r2SCAN+rVV10 run on TbTe(100) (Fm-3m) on an AlGaAs2(100) (P-4m2) [zincblende (110)] substrate finished: closest atomic contact across the interface = 2.70 Å, interfacial dipole = -1.45 eV
r2SCAN+rVV10 run on TmTl(100) (Pm-3m) on a ZnGa2O4(100) (Fd-3m) substrate finished: closest atomic contact across the interface = 2.04 Å, interfacial dipole = -1.84 eV